Calculated properties

Crystal & Case & Theory & Remark & log₁₀(k/s⁻¹) at 200 °C & log₁₀(k/s⁻¹) at 300 °C & log₁₀(k/s⁻¹) at 400 °C \\
\hline
outward O diffusion at TiSi(210) (Si/Ti termination) & axes b < c < a, 1.0 O atoms/nm², from its most stable site 2.15 to 4.3 Å deep to that up to 2.15 Å deep & RPBE + harmonic transition-state theory on rescaled rev-vdW-DF2 geometries and vibrations & not checked against measurements & 9.5 & 10.1 & 10.5 \\